DFT results

Compound & Functional & Result \\
\hline
CpH(ads) on Rh(211) & rev-vdW-DF2 & shortest bond from adsorbate C to surface Rh 2.15 Å; longest C-C bond length within the adsorbate 1.52 Å \\
HCO on Si-terminated MnP-type RhSi(011), axes b < a < c & rev-vdW-DF2 & shortest bond from adsorbate C to surface Rh 1.96 Å; shortest bond from adsorbate C to surface Si 2.39 Å; shortest bond from adsorbate O to surface Si 1.83 Å; C-H bond length within the adsorbate 1.10 Å; C-O bond length within the adsorbate 1.30 Å \\
CH3C(CH2)CH3 adsorbed on Al/Rh-terminated RhAl(110) & rev-vdW-DF2 & shortest bond from adsorbate C to surface Rh 2.24 Å; longest C-C bond length within the adsorbate 1.51 Å \\